Calculations on Zn(C2H5)2 on Zn-precovered Rh(111) (15.9 Zn/nm²) (periodic surface cell of 1.01 square nanometres) with rev-vdW-DF2 yield a nearest-neighbour distance from adsorbate Zn to surface Zn of 2.71 Å, a length of the Zn–C bond in the adsorbed state of 2.01 Å and a d(C–C) in the adsorbate of 1.53 Å.